Formula	Symmetry	System	Functional	Remark	Result
monoclinic Ni₃AgSn₂Sb(010) slab	Cm	6.2 Å thick film	GAM	-	DOS within ~0.2 eV of EF 0.522 states/eV per atom
RbKFe2Se4	C2	Pb substituting for Fe (site 2 of 2), 1 in 8	PBEsol	-	total spin moment ms of the cell 4 Bohr magnetons; largest local magnetic moment (spin contribution) 2.939 Bohr magnetons
orthorhombic ScPoBr	Pmmn	two-dimensional crystal, 1-layer-thick film	LDA	doubtful: it includes the strain energy of another functional's geometry	formation energy -1.45 eV per atom
trigonal TiSn₂PtSe₈	P3m1	Oᵢ⁰, pure-element reservoirs, 36-atom supercell	r2SCAN+rVV10	-	defect formation enthalpy ΔHf -0.46 eV
RuNi2Cu	P-6m2	neutral Ru-on-Cu antisite, 36-atom cell, from the pure elements	r2SCAN+rVV10	-	defect formation enthalpy ΔHf 0.72 eV
rhombohedral CaScBi₂	R3̄m	Sb(Bi), 1 in every 14 substituted	SevenNet-0 (machine-learned potential)	-	substitution energy -0.43 eV
trigonal CaTlSbCl₆	P312	-	r2SCAN	-	harmonic mean of the directional hole effective masses 1.525 mₑ
monoclinic TiNb₂WC₂	Pm	Tiᵢ⁰, cell size N_atoms = 24	r2SCAN	-	largest atomic shift in the host crystal 0.324 Å
trigonal Li₆NCl₃	P3̄m1	v(Li)⁰ (next to 3 Li and 3 N), cell size N_atoms = 40	PBEsol	-	mean outward NN displacement Δr around the defect -0.216 Å; largest atomic shift in the host crystal 0.550 Å
orthorhombic CaLaAgSe₃	Cmcm	Se(Ag)⁰, cell size N_atoms = 36	HSE06	-	total spin moment ms of the cell 1 Bohr magnetons; largest local magnetic moment (spin contribution) 0.242 Bohr magnetons
Pt3Sn4	C2/m	(001) surface, 5.4 Å film	r2SCAN+SOC	-	work function Φ 4.56 eV
orthorhombic Ca₂PtO₄	Pbam	-	optB86b-vdW	doubtful: it includes the strain energy of another functional's geometry	formation energy -2.25 eV per atom
trigonal ScAu₂AgGa₂	P3̄m1	Hf(Sc), 1 in every 6 substituted	r2SCAN	-	a-axis length 4.450 Å; lattice constant c 6.180 Å; mean dopant–neighbour distance over the 14 closest atoms 3.005 Å; ΔV_atom/V_atom -0.079 %
MgCdSe2	P3m1	As substituting for Se (site 5 of 6), 1 in 24	PET-OMat-S (machine-learned potential)	-	substitution energy 2.47 eV
tetragonal TiVCrMn	P4mm	-	r2SCAN	-	calculated band gap 0.00 eV
rocksalt SnTe	Fm3̄m	Mg(Sn), 1 in every 16 substituted	SevenNet-l3i5 (machine-learned potential)	-	substitution energy -0.84 eV
tetragonal TaW₄Mo₅(101) slab	P4/mmm	12.4 Å thick film	PBEsol	-	work function Φ 4.09 eV
Co2AgCu	R-3m	-	PBEsol	without LO-TO splitting	maximum zone-center phonon frequency (no LO-TO splitting) 267 cm^-1
tetragonal LaSnSe(100) slab	I4/mmm	6.3 Å thick film	HSE06	-	work function Φ 3.90 eV
tetragonal Hf₂Cu₂Ga	P4/mbm	-	PBEsol	-	DOS within ~0.2 eV of EF 0.552 states/eV per atom; VRH shear modulus G 60.20 GPa; isotropic Young's modulus in the Voigt–Reuss–Hill (VRH) scheme 158.5 GPa; second-order elastic constant C11 223.6 GPa; second-order elastic constant C12 77.72 GPa; second-order elastic constant C13 128.4 GPa
Sr5Sn3	Fmmm	Sb substituting for Sn (8-fold site), 1 in 12	PBEsol+D3(BJ)	doubtful	total spin moment ms of the cell 0.236 Bohr magnetons; largest local magnetic moment (spin contribution) 0.006 Bohr magnetons
tetragonal PbC₄O₄	I4₁/amd	v(C)⁰ (3-fold site), cell size N_atoms = 36	HSE06	-	mean outward NN displacement Δr around the defect -0.439 Å; largest atomic shift in the host crystal 0.947 Å
monoclinic Ti₄W(010) slab	P2₁/m	6.9 Å thick film	EAM (force field)	-	γ_surf 1.55 J m-2
cubic ordered Mg₀.₅Zn₀.₅Ni₂	F4̄3m	Ag(Zn), 1 in every 4 substituted	optB86b-vdW	doubtful: it includes the strain energy of another functional's geometry	substitution energy 0.32 eV
hexagonal Hf₆PtIn₂	P6̄2m	In(Hf)⁰ (14-fold site), pure-element reservoirs, 27-atom supercell	MACE-MPA-0 (machine-learned potential)	-	defect formation enthalpy ΔHf 0.27 eV
ScV4Ru5	P4/mmm	-	PBEsol	-	formation energy -0.31 eV per atom
tetragonal BaSr₂AlO₄F	I4/mcm	Zn(Al), 1 in every 4 substituted	r2SCAN+D3(BJ)-ATM	-	total spin moment ms of the cell 1 Bohr magnetons; largest local magnetic moment (spin contribution) 0.198 Bohr magnetons
LiMgRh8Zn2Ga4	I4/mmm	-	PET-OMAD-S (machine-learned potential)	-	formation energy -0.61 eV per atom
hexagonal HfWRuC	P6̄m2	v(W)⁰, cell size N_atoms = 32	HSE06	-	DOS within ~0.4 eV of EF 0.449 states/eV per atom
rhombohedral BaPdAg₂Ga₄	R3̄m	Li(Pd), 1 in every 4 substituted	HSE06	-	substitution energy 0.83 eV
monoclinic TiSn₃SAsSe₆	Cm	pair in the close arrangement	rVV10	-	a-axis length 13.68 Å; b-axis length 7.940 Å; lattice constant c 13.54 Å; minimum distance between the two arsenic atoms 2.476 Å
majindeite (Mg₂Mo₃O₈)	-	Cd(Mo), 1 in every 6 substituted	r2SCAN+D3(BJ)-ATM	doubtful: this method may have relaxed the cell to another structure than the given one	substitution energy 3.28 eV